Calculations on the reaction Ru(PhEt)(chd)* → Ru(cyclo[C(CHCH3)CHCHCHCHCH])(chd)* + H* on Ru(0001) precovered with 5.0 O per nm² (1.59 nm² cell, PhEt: ethylbenzene, chd: 1,3-cyclohexadiene) with r2SCAN+rVV10//rev-vdW-DF2 (remark: the same calculation in rev-vdW-DF2 missed its lab check on clean surfaces' barriers) yield a forward barrier Ea,fwd, referenced to the adsorbed reactant of 0.43 eV and a ΔΔE_TS (covered − clean, each vs. gas phase) of 0.32 eV.
With optB88-vdW//rev-vdW-DF2, we obtain for the decomposition of surface-bound MoOBr4 to surface-bound MoOBr3 and bromine adatom on Mo(321) (remark: the same calculation in rev-vdW-DF2 missed its lab check) a forward barrier Ea,fwd, referenced to the adsorbed reactant of 0.01 eV and a saddle-point energy with respect to the gaseous reactant of -6.50 eV.
Calculations on the reaction Ta(N(CH3)2)4(NH3)* → Ta(N(CH3)2)4* + NH3* on N-terminated ε-TaN(10-11) with rev-vdW-DF2 (remark: this method missed its lab check) yield a forward barrier Ea,fwd, referenced to the adsorbed reactant of 0.48 eV.
With r2SCAN+rVV10//rev-vdW-DF2, we obtain for the reaction Hf(N(CH3)2)2(NH3)* → Hf(N(CH3)2)2(NH2)* + H* on Hf/N-terminated HfN(100) (remark: the same calculation in rev-vdW-DF2 missed its lab check; the program warned about an electronic state; the barrier may be too low, as DFT didn't follow the whole path) a forward barrier Ea,fwd, referenced to the adsorbed reactant of 0.49 eV.
Calculations on the reaction SiH3SiH2SiH2* → SiH2SiH2* + SiH3* on Si/Ti-terminated C54-TiSi2(131) (axes a < b < c) with optB88-vdW//rev-vdW-DF2 (remark: the same calculation in rev-vdW-DF2 missed its lab check; a bond is so stretched that an adsorbate may be little more than its pieces; the path may not begin at the reactant's pose) yield a forward barrier Ea,fwd, referenced to the adsorbed reactant of 0.49 eV.
With optB88-vdW//rev-vdW-DF2, we obtain for the MoSi2(10-11) surface reaction CH2CCH* → CHCCH* + H* (hexagonal crystal structure, Si-terminated slab) (remark: the same calculation in rev-vdW-DF2 missed its lab check) a forward barrier Ea,fwd, referenced to the adsorbed reactant of 0.84 eV.
Calculations on the reaction HCO* → CH* + O* on Si-terminated MnP-type RhSi(011) (axes b < a < c) with optB88-vdW//rev-vdW-DF2 (remark: the same calculation in rev-vdW-DF2 missed its lab check) yield a forward barrier Ea,fwd, referenced to the adsorbed reactant of 1.17 eV.
Calculations on the reaction Ti(Cp)* → Ti* + (Cp)* on N/Ti-terminated TiN(100) with optB88-vdW//rev-vdW-DF2 (remark: the same calculation in rev-vdW-DF2 missed its lab check; the saddle has no imaginary mode on a rigid slab) yield a forward barrier Ea,fwd, referenced to the adsorbed reactant of 1.66 eV.
Calculations on the reaction Al(iPr-amd)(CH3)2* → Al(CH3)2* + iPr-amd* on Al-terminated θ-CuAl2(001) (iPr-amd: N,N'-diisopropylacetamidinate) with rev-vdW-DF2 (remark: this method missed its lab check) yield a forward barrier Ea,fwd, referenced to the adsorbed reactant of 0.25 eV and a saddle-point energy with respect to the gaseous reactant of -0.74 eV.
Calculations on the decomposition of surface-bound AlHF to surface-bound AlF and hydrogen adatom on W(110) with optB88-vdW//rev-vdW-DF2 (remark: the same calculation in rev-vdW-DF2 missed its lab check) yield a forward barrier Ea,fwd, referenced to the adsorbed reactant of 0.09 eV.
Calculations on the reaction WO* → W* + O* on Si-terminated tetragonal WSi2(112) with rev-vdW-DF2 (remark: this method missed its lab check; the saddle has no imaginary mode on a rigid slab; a much lower path may exist) yield a forward barrier Ea,fwd, referenced to the adsorbed reactant of 1.63 eV.
Calculations on CH3N* dissociation to CH2N* and H* on the Mo/N termination of β-Mo2N(001) with rev-vdW-DF2 (remark: this method missed its lab check) yield a forward barrier Ea,fwd, referenced to the adsorbed reactant of 0.46 eV.
Calculations on Al(N(CH3)2)I* dissociation to AlI* + N(CH3)2* on γ-TiAl(110) (Al-terminated) with rev-vdW-DF2 (remark: this method missed its lab check) yield a forward barrier Ea,fwd, referenced to the adsorbed reactant of 0.94 eV.
Calculations on the reaction SiH* → H* + Si* on Si-terminated ZrSi2(021) (axes c < a < b) with rev-vdW-DF2 (remark: this method missed its lab check) yield a forward barrier Ea,fwd, referenced to the adsorbed reactant of 0.49 eV.
Calculations on Al(CH3)2Cl2* dissociation to Al(CH3)Cl2* + CH3* on RuAl(100)-Al with RPBE//rev-vdW-DF2 yield a forward barrier Ea,fwd, referenced to the adsorbed reactant of 0.23 eV.
With optB88-vdW//rev-vdW-DF2, we obtain for the decomposition of surface-bound CH3CH(CH)NC(CH3)NCH(CH3)CH3 to surface-bound CH3CH(CH)NC(CH3)NCH(CH2)CH3 and hydrogen adatom on Co(0001) (remark: the same calculation in rev-vdW-DF2 missed its lab check) a forward barrier Ea,fwd, referenced to the adsorbed reactant of 0.82 eV.
With rev-vdW-DF2, we obtain for the reaction Ti(CH3CH(CH3)O)2* → Ti(CH3CH(CH3)O)(CH3C(CH3)O)* + H* on Al-terminated Al3Ti(110) (remark: this method missed its lab check; the barrier may be too low, as DFT didn't follow the whole path) a forward barrier Ea,fwd, referenced to the adsorbed reactant of 0.89 eV.
With RPBE//rev-vdW-DF2, we obtain for the reaction tmeda* → CH3N(CH3)CH2CHN(CH3)CH3* + H* on Al/Co-terminated CoAl(110) (tmeda: tetramethylethylenediamine) (remark: the barrier may be too low, as DFT didn't follow the whole path; the reactant is unbound in this method, so this means little) a forward barrier Ea,fwd, referenced to the adsorbed reactant of 0.73 eV.
Calculations on the decomposition of surface-bound CCHCHCCCH2CC to surface-bound CCHCHCCCHCC and hydrogen adatom on Ir(211) with RPBE//rev-vdW-DF2 yield a forward barrier Ea,fwd, referenced to the adsorbed reactant of 1.34 eV.
With RPBE//rev-vdW-DF2, we obtain for the reaction CH2N* → HCN* + H* on Al/Sc-terminated Al3Sc(111) a forward barrier Ea,fwd, referenced to the adsorbed reactant of 1.08 eV.
With optB88-vdW//rev-vdW-DF2, we obtain for the elementary step SiFI* + * → SiI* + F* on NbSi2(10-12) with Si termination (remark: the same calculation in rev-vdW-DF2 missed its lab check; the surface itself rearranges) a forward barrier Ea,fwd, referenced to the adsorbed reactant of 0.38 eV.
With RPBE//rev-vdW-DF2, we obtain for N(CH3)2 loss from surface-bound Al(N(CH3)2), with both fragments remaining adsorbed, on Al/Ni-terminated NiAl(110) (remark: the saddle has no imaginary mode on a rigid slab) a forward barrier Ea,fwd, referenced to the adsorbed reactant of 1.66 eV.
With optB88-vdW//rev-vdW-DF2, we obtain for the H dissociation step SiH3N(C(CH3)(NCH(CH3)2))(CH(CH3)2)(ad) → SiH2N(C(CH3)(NCH(CH3)2))(CH(CH3)2)(ad) + H(ad) on the Ni/Si-terminated NiSi(111) slab (remark: the same calculation in rev-vdW-DF2 missed its lab check) a forward barrier Ea,fwd, referenced to the adsorbed reactant of 0.33 eV and a saddle-point energy with respect to the gaseous reactant of -1.17 eV.
With optB88-vdW//rev-vdW-DF2, we obtain for Cu(CH3)(ads) → Cu(ads) + CH3(ads) on Cu(111) (remark: the same calculation in rev-vdW-DF2 missed its lab check) a forward barrier Ea,fwd, referenced to the adsorbed reactant of 0.51 eV.